DFT results

According to LC-ωPBE, GaAlN2 in No. 156 (+2.4% biaxial strain in the (10-10) plane, other dimensions held) has a calculated minimum vertical band gap of 9.085 eV. At the HLE16 level, PbSi5 in No. 12 (+1.2% biaxial strain in the (001) plane) shows a calculated minimum vertical band gap of 0.559 eV. According to HISS+SOC, Ba2AuP in No. 225 (+1.5% biaxial strain in the (111) plane, other dimensions held) has a calculated minimum vertical band gap of 1.404 eV. At the r²SCANh level, Cs2HfBr5I in I4mm (-1% uniaxial strain along [110]) shows a calculated minimum vertical band gap of 3.797 eV. According to DFT (r2SCAN), La4Te3SeS3 in No. 5 has a calculated minimum vertical band gap of 2.130 eV. According to hybrid DFT (HSE06), Sr2ZnN2 in No. 12 has a calculated minimum vertical band gap of 1.198 eV. According to WC, Mg2ZnO3 in No. 139 has a calculated minimum vertical band gap of 3.383 eV. At the hybrid DFT (HSE06) level, RbMgRhH6 in No. 216 shows a calculated minimum vertical band gap of 4.422 eV.